Computed values

GeSiC2 (R3m), +1% biaxial strain in the (0001) plane by DFT-PBEsol => out-of-plane strain normal to (0001) -0.177 %
STeZn2 (P3m1), -2% biaxial strain in the (0001) plane by DFT-PBEsol => out-of-plane strain normal to (0001) 1.197 %
CInTi2 MAX phase, +2% biaxial strain in the (0001) plane by DFT-PBEsol => out-of-plane strain normal to (0001) -0.888 %
hexagonal Cl3La, -3% biaxial strain in the (0001) plane by DFT-PBEsol => out-of-plane strain normal to (0001) 2.630 %
AlN2Sc (P3m1), +2.4% biaxial strain in the (0001) plane by DFT-PBEsol => out-of-plane strain normal to (0001) -4.765 %
C (R-3m), +1.2% biaxial strain in the (0001) plane by rev-vdW-DF2 => out-of-plane strain normal to (0001) 0.338 %
alpha-quartz O2Si (P3_121), +1% biaxial strain in the (0001) plane by DFT-PBEsol => out-of-plane strain normal to (0001) -0.119 %
Ti2AlN (P63/mmc), -1% biaxial strain in the (0001) plane by DFT-PBEsol => out-of-plane strain normal to (0001) 0.627 %
BGaPSb (P3m1), +1% biaxial strain in the (0001) plane by DFT-PBEsol => out-of-plane strain normal to (0001) -0.217 %
AlInN2 (R-3m), -1% biaxial strain in the (0001) plane by DFT-PBEsol => out-of-plane strain normal to (0001) 0.407 %
AlB2N2P (P3m1), -2% biaxial strain in the (0001) plane by DFT-r2SCAN => out-of-plane strain normal to (0001) 0.628 %
AlAs2B (R3m), -2.25% biaxial strain in the (0001) plane by DFT-PBEsol => out-of-plane strain normal to (0001) 0.907 %